DFT results

compound; symmetry; system; measured; functional; remark; result
orthorhombic Lu2BN2; Cmcm; -; -; r2SCAN meta-GGA; -; "crystallographic density D_x 10.88 g/cm3; energy relative to the most stable decomposition products 24 meV atom⁻¹; crystal binding energy relative to isolated atoms 6.58 eV per atom; density of states at the Fermi level 0.12 per eV per atom"
tetragonal cesium zirconium fluoride (CsZrF5); P4/m; -; -; r2SCAN+rVV10; -; magnetization M 0.00 μ_B/atom
orthorhombic lanthanum technetium boride (LaTcB2); Amm2; -; -; PET-MAD, harmonic (on a structure that the potential relaxed and DFT didn't); -; "wavenumber of the lowest-lying q = 0 optical phonon computed with an ML potential (negative for an unstable mode) 111 cm-1; MLIP highest zone-center phonon frequency without the non-analytical correction 862 cm-1; phonon ω_min over cell-doubling q (ML potential, < 0 if imaginary) -14 cm-1; frequency of the most unstable phonon mode with a machine-learned interatomic potential (negative, or 0 if all modes are stable) -30 cm-1; upper limit of the phonon spectrum predicted by an ML potential 926 cm-1"
hexagonal Zr2ReTc3 intermetallic; P6_3/mmc; -; -; anisotropic Eliashberg theory in r2SCAN; -; anisotropic Eliashberg T_c (r2SCAN) 11.6 K
tetragonal ZnCdGeS4; I-4; -; -; HSE06 hybrid DFT; -; V/N 22.7 Å³ per atom
orthorhombic BeZnSi2O6; C222; -; -; r2SCAN meta-GGA; -; V/N 12.3 Å³ per atom
tetragonal lithium cadmium antimonide (LiCdSb2); P4/mmm; -; -; r2SCAN meta-GGA; -; magnetization M 0.00 μ_B/atom
AgBi2; R3m; -; -; r2SCAN meta-GGA; -; magnetization M 0.00 μ_B/atom
monoclinic LaO3H3; C2/m; -; LaO3H3 (P63/m): refractive index = 1.76 (at 589 nm, only one index listed); HSE06, of the electrons alone, at long wavelengths; -; "birefringence 0.040; refractive index n 1.759"
V2ZnC; R-3m; -; -; r2SCAN meta-GGA; -; ΔE_f -0.41 eV per atom
trigonal palladium platinum telluride (PdPtTe2); P-3m1; -; -; r2SCAN+rVV10; -; "crystallographic density D_x 10.72 g/cm3; energy relative to the most stable decomposition products 110 meV atom⁻¹; crystal binding energy relative to isolated atoms 4.18 eV per atom; density of states at the Fermi level 0.49 per eV per atom"
tetragonal rubidium niobium oxide (RbNb4O6); P4/mmm; -; -; r2SCAN meta-GGA; -; V/N 13.1 Å³ per atom
trigonal lithium ytterbium aluminum fluoride (LiYbAlF6); P-31c; -; -; r2SCAN meta-GGA; -; ΔE_f -3.78 eV per atom
monoclinic NiSbAs; Cc; -; -; r2SCAN meta-GGA; without LO-TO splitting; highest optical phonon frequency at Γ 293 cm-1
CdPo; F-43m; -; -; r2SCAN with spin-orbit coupling; -; signed inversion gap at the r2SCAN level (positive if normal, negative if inverted) -0.84 eV
Ba2LuBiO6; Fm-3m; -; -; r2SCAN meta-GGA; -; "crystallographic density D_x 8.07 g/cm3; energy relative to the most stable decomposition products -95 meV atom⁻¹; crystal binding energy relative to isolated atoms 5.45 eV per atom"
monoclinic yttrium nickelate (YNiO3); C2/m; -; -; r2SCAN+U; -; "crystallographic density D_x 6.14 g/cm3; density of states at the Fermi level 0.019 per eV per atom"
cotunnite-type tin(II) chloride; Pnma; -; -; the Bethe-Salpeter equation (on r2SCAN's bands); -; "BSE binding energy of the lowest singlet exciton 0.294 eV; energy of the first bright exciton relative to the lowest singlet exciton 0.000 meV; total oscillator strength f_tot of the first bright exciton 0.30 per nm³; oscillator strength f of the lowest-energy bright exciton, maximized over light polarization 0.9 per nm³; singlet–triplet energy gap ΔE_ST 203.2 meV"
Ba3SeS2; P-3m1; -; -; r2SCAN, averaged at 300 K; -; mean hole effective mass m_h* 1.14 m_e
rhombohedral erbium scandium oxide (ErScO3); R3c; non-spin-polarized; -; r2SCAN meta-GGA; -; crystallographic density D_x 6.84 g/cm3
orthorhombic francium cadmium phosphide (Fr4CdP2); Pnnm; -; -; HSE06 hybrid DFT; -; calculated bandgap energy 0.86 eV
trigonal Zn2CaAsP; P3m1; -; -; r2SCAN meta-GGA; -; magnetization M 0.00 μ_B/atom
cubic Na6HSe2F; Fm-3m; -; -; r2SCAN+rVV10; -; "crystallographic density D_x 2.95 g/cm3; energy relative to the most stable decomposition products 12 meV atom⁻¹; crystal binding energy relative to isolated atoms 2.94 eV per atom"
triclinic CsSbAsF7; P-1; -; -; r2SCAN meta-GGA; -; V/N 18.6 Å³ per atom